Calculated properties

| Compound | Symmetry | Case | Theory | Remark | Result |
|---|---|---|---|---|---|
| Ti3TaC2N2 | R-3m | neutral H_i defect, 32-atom supercell | r2SCAN+SOC | - | DOS within ~0.4 eV of EF 0.345 states/eV per atom |
| Fe3Si4 | C2/m | (010) surface plane, 3.6 Å thick layer | DFT (PBEsol) | - | surface energy per unit area 2.1 J m-2 |
| Hg2ZnSe3 | P3m1 | (11-20) surface, 8.4 Å film | r2SCAN meta-GGA | - | surface energy per unit area 0.2 J m-2 |
| YbPtSb | F-43m | (110) surface plane, 6.9 Å thick layer | SOGGA | - | DOS within ~0.2 eV of EF 0.692 states/eV per atom |
| AuCu3Al2 | C2/c | neutral Al_Cu defect (next to 6 Al, 2 Au and 4 Cu), vs. pure elements, 48 atoms/cell | HSE06 hybrid DFT | doubtful: it includes the strain energy of another functional's geometry | formation energy E_f 0.5 eV |
| MgCu2In | Fm-3m | (110) surface plane, 11.1 Å thick layer | HSE06 hybrid DFT | - | calculated VBM–CBM gap 0.0 eV |
| cotunnite-type SnCl2 | Pnma | Au_Sn defect, 1 of 8 replaced | rev-vdW-DF2 | - | total spin moment per cell 0.999 Bohr magnetons; largest local spin magnetic moment μ_spin 0.405 Bohr magnetons |
| CsAc2F7 | Cmmm | (100) surface plane, 15.5 Å thick layer | HSE06 hybrid DFT | - | calculated VBM–CBM gap 7.4 eV |
| SrMgPdGe2 | I-4m2 | (100) surface, 4.3 Å film | MACE-MPA-0 (machine-learned potential) | - | surface energy per unit area 0.8 J m-2 |
| Sr3Ni3Ga4 | R3m | - | DFT (PBEsol) | - | elastic tensor component C33 93.65 GPa; elastic tensor component C44 34.33 GPa; Poisson's ratio (Voigt–Reuss–Hill average) 0.297; polycrystalline longitudinal sound velocity 4.321 km/s; S-wave velocity of the polycrystalline material 2.322 km/s; Debye temperature from elastic constants 280.5 K |
| Cd3Hg2Se3S2 | Cm | - | PET-MAD-S 1.6 (machine-learned potential) | - | mean atomic volume 28 A^3/atom |
| PdPtNi4B2 | Amm2 | - | PET-OMat-S (machine-learned potential) | - | compression modulus 211 GPa |
| Ir2RhGa6 | P-3m1 | neutral Ga_Rh defect, vs. pure elements, 36 atoms/cell | HSE06 hybrid DFT | doubtful: it includes the strain energy of another functional's geometry | formation energy E_f 1.7 eV |
| ThCr2Si2-type NdCo2P2 | - | (101) surface plane, 7.1 Å thick layer | BEEF-vdW | - | net magnetic moment μ 0.7 μB/atom |
| Cu2GeS3 | Imm2 | - | rev-vdW-DF2 | - | DOS within ~0.4 eV of EF 0.142 states/eV per atom |
| VMnFeCo | F-43m | - | DFT (PBEsol) | doubtful | DOS within ~0.4 eV of EF 0.745 states/eV per atom; spin polarization around the Fermi energy -23.69 %; largest local spin magnetic moment μ_spin 2.163 Bohr magnetons |
| Ta5MoN6 | P31m | neutral H interstitial, 36-atom cell, from the pure elements | HSE06 hybrid DFT | doubtful: it includes the strain energy of another functional's geometry | formation energy E_f 1.2 eV |
| Cu5In | Cmmm | - | DFT (PBEsol) | - | DOS within ~0.2 eV of EF 0.319 states/eV per atom |
| Fe5Al | P4/mmm | Zn substituting for Al, 1 in 4 | DFT (PBEsol) | - | lattice constant a 2.821 Å; unit-cell edge length c 8.397 Å; average distance from the impurity site to the 14 nearest atoms 2.636 Å; volume change per atom 0.527 % |
| Cu2CrS4 | I-42m | two-dimensional crystal, number of layers: 2 | r2SCAN+rVV10 | - | ionization energy 5.6 eV |
| Li2NiO6I | R3 | neutral Li vacancy (6-fold site), 40-atom cell, from the pure elements | HSE06 hybrid DFT | doubtful: it includes the strain energy of another functional's geometry | formation energy E_f 4.5 eV |
| CaPt2AlGe | P4/nmm | (100) surface, 8.2 Å film | r2SCAN meta-GGA | - | workfunction 3.9 eV |
| Ag9Cu3Sn4 | Pm | neutral v_Ag defect (site 2 of 9), 32-atom supercell | r2SCAN meta-GGA | - | mean radial displacement of the defect's first coordination shell (positive outward) -0.032 Å; max. displacement of host atoms 0.236 Å |
| Ti2WAl | Fm-3m | (110) surface plane, 11.1 Å thick layer | DFT (PBEsol) | - | surface energy per unit area 2.4 J m-2 |